Computed values

Q: What does DFT-r2SCAN give for the (101̄0) surface of Ca₂HgN (P6₃/mmc)?
A: The work function is 2.30 eV.

Q: What does B3LYP give for ScZn₈In₇P₈S₈ (R3m)?
A: The cell volume per atom is 24.1 Å³/atom.

Q: What does a search for surface states (r²SCAN+rVV10) give for HgZn2Te3 (Cc) (remark: may differ on a face or cut of like energy)?
A: The computed band gap narrowing due to unoccupied surface states is 0.00 eV, the computed energy by which filled surface states extend into the bandgap is 0.00 eV and the computed combined extension of occupied and unoccupied surface states into the gap is 0.00 eV.

Q: What does DFT-r2SCAN give for the (101) surface of TiReB (Cmcm)?
A: The work function is 4.68 eV.

Q: What does DFT-r2SCAN give for the (101̄) surface of NbPt₃ (P2₁/m)?
A: The work function is 4.92 eV.

Q: What does DFT-r2SCAN give for Rh2HfIn (I4/mmm)?
A: The formation enthalpy is -0.87 eV/atom.

Task: estimate the RPBE result for the (110) surface of Heusler Co₂MnGa (Fm3̄m).
Answer: adsorption energy of intact H₂S (RPBE) -0.74 eV

Task: estimate the DFT-r2SCAN result for PbB₂Se₄ (P2₁/c).
Answer: computed Eg^dir 1.65 eV

Q: What does r²SCAN+D4 give for Ta₆TeSe₂ (C2/m)?
A: The shear modulus G is 33 GPa and the Young modulus is 85 GPa.

Task: estimate the r²SCAN+rVV10 result for Ti3Zn3O (Fd-3m).
Answer: cell volume per atom 13.1 Å³/atom

Task: estimate the DFT-r2SCAN result for Mg₂HfO₄ (C2/m).
Answer: bulk modulus K 143 GPa

Task: estimate the DFT-HSE06 result for Hg₃BeSe₄ (I4̄2m).
Answer: lowest energy change on exchanging the positions of two dissimilar atoms 0.39 eV

Q: What does HSE06+TS (on r²SCAN+D4's structures) give for zirconium tritelluride (P2₁/m) (scheme: MBD-FI, parts: layers)?
A: The exfoliation energy per unit area (HSE06+TS-vdW) is 29.9 meV/Å^2.

Task: estimate the DFT-r2SCAN result for Hf₃O₃N₂ (Cmcm).
Answer: self-trapped hole level depth 0.73 eV and stabilisation energy of the self-trapped hole relative to the delocalised hole 0.16 eV

Task: estimate the DFT-r2SCAN result for a neutral La monovacancy (VLa) in LaPdCd (P6̄2m).
Answer: ΔM_tot per vacancy 0.00 Bohr magnetons

Task: estimate the r²SCAN+rVV10 result for Ag₂PbSe₂S (Cmc2₁).
Answer: formation enthalpy -0.13 eV/atom

Q: What does DFT-r2SCAN give for a neutral vanadium monovacancy (v_V) in V₂IrB₂ (Pnnm) (V-rich conditions)?
A: The E_f is 3.04 eV.

Q: What does DFT-r2SCAN give for the (112) surface of MoMn₂B₄ (Immm) (remark: on (112), next to B and Mn)?
A: The H₂ dissociation barrier relative to the adsorbed molecule at the r2SCAN level is 0.37 eV, the ΔE‡_diss from H₂(g) (r²SCAN) is 0.24 eV and the r²SCAN transition state energy for dissociative chemisorption of H₂ is 0.24 eV.

Task: estimate the TASK result for Ba₂SrTeO₆ (Fm3̄m).
Answer: computed difference between the minimum direct gap and the fundamental gap with the TASK functional 0.00 eV

Task: estimate the DFT-r2SCAN result for CoFeTi₄S₈ (P1̄).
Answer: net magnetic moment μ 0.25 μ_B/atom

Q: What does DFT-r2SCAN give for HfNbGaC (P-3m1)?
A: The cell volume per atom is 15.3 Å³/atom.

Q: What does G₀W₀@r²SCAN give for Al₄CON₂ (I4̄2m)?
A: The computed G0W0 band gap is 3.70 eV.

Q: What does DFT-r2SCAN give for the (213̄0) surface of HfZr₃ (P6₃/mmc)?
A: The work function is 3.32 eV.

Task: estimate the DFT-HSE06 result for MgHgSe₂ (Pmn2₁).
Answer: computed Eg^dir 1.32 eV